First-principles data

[DFT-PBE] trigonal Al1 Ga5 P6 (P3m1, #156), uniaxial strain ∥ [1-100]: +1%: cell length a = 3.908 Å, lattice parameter c = 19.16 Å, mass per unit volume = 3.705 g/cm^3, nearest-neighbor distance averaged over all atoms = 2.384 Å, minimum distance from P to its nearest neighbors = 2.381 Å, d_max from P to its first coordination shell = 2.395 Å
[DFT-r2SCAN] In2Ge2O7 (Fd-3m), at 6 GPa: cell length a = 9.674 Å, mass per unit volume = 7.144 g/cm^3, nearest-neighbor distance averaged over all atoms = 1.933 Å
[PET-MAD-S 1.6 (machine-learned potential)] rhombohedral ordered Hg0.5Mg0.5Se0.5Te0.5 (R3m, #160): Voigt–Reuss–Hill shear modulus = 14.52 GPa, Hill Young's modulus EH = 39.04 GPa, C11 = 65.40 GPa, C12 = 33.07 GPa, C13 = 27.59 GPa, C33 = 68.42 GPa
[DFT (LDA)] monoclinic O4 Sn3 Zn1 (Cm, #8) (remark: doubtful): harmonic average of the effective mass of holes over crystal directions = 3.756 m0